Calculated properties

TiCrB3 (Cmcm) by DFT (r2SCAN) => n(Ti 3d) per atom summed over filled states 2.9, occupied Ti 3d band centre relative to E<sub>F</sub> -3.30 eV, n(Cr 3d) per atom summed over filled states 5.0, occupied Cr 3d band centre relative to E<sub>F</sub> -2.53 eV, n(B 2p) per atom summed over filled states 2.6, occupied B 2p band centre relative to E<sub>F</sub> -5.06 eV
C<sub>9</sub>H<sub>11</sub>Cu<sub>2</sub>N<sub>15</sub> (No. 2) by r2SCAN+rVV10 => n(H 1s) per atom summed over filled states 0.7, VBM-referenced center of mass of the occupied H 1s partial DOS -7.35 eV
AgZnRhF<sub>6</sub> (No. 163) by DFT (r2SCAN) => shear modulus of elasticity 16.2 GPa, Young modulus 44.3 GPa, negative ratio of transverse to axial strain 0.37, density ρ 5.13 g/cm3, bulk modulus 50.2 GPa, universal anisotropy index A^U 0.98
La<sub>2</sub>SiBC (No. 11) by DFT (r2SCAN) => shortest B–C distance 1.52 angstrom, shortest Si–B distance 2.23 angstrom, shortest La–C distance 2.55 angstrom
Na<sub>2</sub>LiRhH<sub>4</sub> (No. 63) by DFT (r2SCAN) => hole effective mass along [100] 0.26 m0, b-axis hole mass m<sub>h</sub>,b 22 m0, hole effective mass along the c axis 23 m0
Mg<sub>3</sub>In<sub>12</sub>Bi (No. 123) by DFT (r2SCAN) => volume 25.3 Å³/atom
Mg2Ni3Ir (R-3m) by DFT (r2SCAN) => plasma frequency 4.07 eV, v<sub>F</sub>,rms 3.38 ×10⁵ m/s, interconnect figure of merit ρλ 11.1 ×10⁻¹⁶ Ω m², minimum plasma frequency 3.78 eV, plasma frequency along the direction where it is highest 4.59 eV, figure of merit ρλ along the optimal transport axis 9.18 ×10⁻¹⁶ Ω m²
Sc<sub>4</sub>Rh<sub>2</sub>Zn (No. 166) by DFT (r2SCAN) => imaginary part of the interband dielectric function at 3 eV 11, imaginary part of the interband dielectric function at 5 eV 10
La<sub>2</sub>YMgO (No. 123) by r2SCAN+rVV10 => volume 25.3 Å³/atom
Sr<sub>2</sub>NiPdP<sub>2</sub> (No. 187) by DFT (r2SCAN) => formation energy from the elements -1.01 eV per atom
TiAuGa (No. 71) by DFT (r2SCAN) => plasma frequency 2.71 eV, v<sub>F</sub>,rms 3.30 ×10⁵ m/s, interconnect figure of merit ρλ 24.8 ×10⁻¹⁶ Ω m², minimum plasma frequency 1.99 eV, plasma frequency along the direction where it is highest 3.58 eV, figure of merit ρλ along the optimal transport axis 15.4 ×10⁻¹⁶ Ω m²
NiPd<sub>14</sub>Ga (No. 38) by DFT (r2SCAN) => n(Ni 3d) per atom summed over filled states 8.6, occupied Ni 3d band centre relative to E<sub>F</sub> -2.30 eV, n(Pd 4d) per atom summed over filled states 9.3, occupied Pd 4d band centre relative to E<sub>F</sub> -2.59 eV, n(Ga 4s) per atom summed over filled states 1.2, occupied Ga 4s band centre relative to E<sub>F</sub> -7.11 eV
C<sub>7</sub>H<sub>3</sub>NF<sub>2</sub> (No. 2) by r2SCAN+rVV10 => density of states effective mass for electrons 6.3 m0, CB effective density of states at 300 K 3.9e+20 cm^-3, energy separation between the two lowest conduction bands 0.12 eV, hole effective mass m<sub>h</sub>* 5.9 m0, hole DOS mass m<sub>dh</sub> 8.4 m0, effective DOS N<sub>v</sub> (T = 300 K) 6.1e+20 cm^-3
Rh<sub>4</sub>IrPt<sub>4</sub> (No. 139) by DFT (r2SCAN) => imaginary part of the interband dielectric function at 0.5 eV 130, imaginary part of the interband dielectric function at 0.75 eV 72, imaginary part of the interband dielectric function at 1 eV 58, imaginary part of the interband dielectric function at 1.25 eV 47, imaginary part of the interband dielectric function at 1.5 eV 41, imaginary part of the interband dielectric function at 2 eV 27
C<sub>22</sub>H<sub>24</sub>CuN<sub>14</sub>O<sub>6</sub> (No. 2) by hybrid DFT (HSE06) => magnitude of the largest Cu magnetic moment within atomic spheres 0.73 μ_B
Y<sub>2</sub>RuAuAl<sub>4</sub> (No. 38) by DFT (r2SCAN) => plasma frequency 3.60 eV, v<sub>F</sub>,rms 4.21 ×10⁵ m/s, interconnect figure of merit ρλ 17.5 ×10⁻¹⁶ Ω m², minimum plasma frequency 2.62 eV, plasma frequency along the direction where it is highest 4.61 eV, figure of merit ρλ along the optimal transport axis 11.2 ×10⁻¹⁶ Ω m²
LaNiIrGa<sub>2</sub> (No. 129) by DFT (r2SCAN) => shear modulus of elasticity 45.8 GPa, Young modulus 122 GPa, negative ratio of transverse to axial strain 0.33, density ρ 9.76 g/cm3, bulk modulus 122 GPa, universal anisotropy index A^U 0.09
TiZnAl<sub>2</sub> (No. 123) by DFT (r2SCAN) => Zn quadrupolar coupling constant C<sub>Q</sub> (absolute value) 12.2 MHz, highest ν<sub>NQR</sub>(Zn) 3.65 MHz, main component V<sub>zz</sub> of the EFG tensor at Al 2.31 ×10²¹ V/m², η<sub>Q</sub>(Al) 0.11, Al quadrupolar coupling constant C<sub>Q</sub> (absolute value) 8.20 MHz, highest ν<sub>NQR</sub>(Al) 2.45 MHz
Cs<sub>3</sub>TcN<sub>3</sub> (No. 12) by r2SCAN+rVV10 => n(Cs 5p) per atom summed over filled states 5.9, VBM-referenced center of mass of the occupied Cs 5p partial DOS -9.85 eV, n(Tc 4d) per atom summed over filled states 4.9, VBM-referenced center of mass of the occupied Tc 4d partial DOS -4.37 eV, n(N 2p) per atom summed over filled states 4.2, VBM-referenced center of mass of the occupied N 2p partial DOS -2.91 eV
FrU(PO<sub>4</sub>)<sub>2</sub> (No. 164) by r2SCAN+U => shortest P–O distance 1.48 angstrom, shortest U–O distance 2.14 angstrom, shortest Fr–O distance 3.37 angstrom
Ba<sub>6</sub>Te<sub>3</sub>SI<sub>2</sub> (No. 12) by r2SCAN+rVV10 => shortest Ba–S distance 3.26 angstrom, shortest Ba–Te distance 3.37 angstrom, shortest Ba–I distance 3.52 angstrom
IrSbSe<sub>4</sub> (No. 12) by hybrid DFT (HSE06) => calculated energy band gap 0.98 eV
Cs<sub>4</sub>K<sub>2</sub>CuSi<sub>2</sub>O<sub>8</sub> (No. 136) by DFT (r2SCAN) => band gap pressure coefficient 7.7 meV/GPa, calculated volumetric deformation potential of the energy gap -0.32 eV, calculated hydrostatic deformation potential of the lowest direct gap (dE/d ln V) -0.70 eV, d ln μ/d ln V of the magnetic moment μ 0.03, bulk modulus 41.0 GPa
Hf<sub>3</sub>Cu (No. 223) by DFT (r2SCAN) => plasma frequency 4.05 eV, v<sub>F</sub>,rms 3.39 ×10⁵ m/s, interconnect figure of merit ρλ 12.2 ×10⁻¹⁶ Ω m²